Formula, Symmetry, Case, Theory, Remark, Result
Ca5ZnO6, C2/m, "O vacancy, site 8j at 0.24 0.34 0.75, in the growth that favours it most", r2SCAN with HSE06 band edges, further charges may be stable, formation energy in the +2 charge state with the Fermi level at the valence band maximum -3.33 eV; formation energy in the +1 charge state with the Fermi level at the valence band maximum -0.48 eV; formation energy in the 0 charge state with the Fermi level at the valence band maximum 2.84 eV
Be₂GeP₄Sn, I4̄, "antimony-for-tin substitution, optimal growth conditions for forming the defect", r2SCAN with HSE06 band edges, further charges may be stable, formation energy in the +1 charge state with the Fermi level at the valence band maximum 0.29 eV; formation energy in the 0 charge state with the Fermi level at the valence band maximum 1.57 eV